{"formula": "a-B0.9Si0.1O1.55/GaN stack", "xc": "dielectric-dependent PBE0", "remark": "a learned potential made the glass", "calculated dielectric film band gap (Eg) [eV]": 10.652}